First-principles data

- ScInAlN3 (P3m1), (11-20) surface, 9.4 Å film: PBE mean nearest-neighbour (NN) spacing 2.020 Å, z_max − z_min of the slab's atomic positions 8.447 Å, shortest nearest-neighbor distance 1.867 Å
- Ge9Si (Cm), Sb_Ge center (site 3 of 9), 1 in 27: GFN1-xTB (tight binding) computed gap between the highest occupied and lowest unoccupied levels 0.000 eV
- VMoN2 (P-3m1), (10-10) surface, 7.2 Å film: LDA electron work function 4.81 eV
- ZnSiPAs (R3m), (11-20) surface, 7.7 Å film: LDA mean nearest-neighbour (NN) spacing 2.239 Å, z_max − z_min of the slab's atomic positions 6.529 Å, shortest nearest-neighbor distance 2.128 Å
- MgSiO3 (magnesium metasilicate), (100) slab, about 12 Å thick (on the ordered crystal's own axes): HSEsol computed band gap 6.33 eV
- Sn3WO8 (Immm): PBEsol B0 162 GPa
- fcc nickel, (111) surface, 8.0 Å film: PBEsol electron work function 5.24 eV; vs expt.: work function = 5.22 eV (fcc, single crystal, (111) face, thermionic emission)
- alpha-titanium(III) oxide, (0001) surface, 6.9 Å film: RPBE surface energy σ 1.38 J m⁻²
- SnGe4SeTe4 (Cm), neutral Ge vacancy (site 4 of 4), 30-atom cell, from the pure elements: MACE-MPA-0 (machine-learned potential) (remark: doubtful: it includes the strain energy of another functional's geometry) formation energy 0.00 eV
- Fe3Co (Cmmm): EAM (force field) atomic volume 11.5 Å^3/atom
- PbGe3O8 (Immm), Sb_Ge center (site 2 of 2), 1 in 6: PBEsol unit cell dimension a 6.169 Å, unit cell dimension b 6.494 Å, c lattice constant 6.668 Å, average distance from the impurity site to the 6 nearest atoms 2.015 Å, ΔV_atom/V_atom 5.228 %
- Mo2N (R-3m), (10-11) surface, 9.8 Å film: PBE electron work function 3.98 eV; vs expt.: Mo2N (phase not stated): work function = 5.33 eV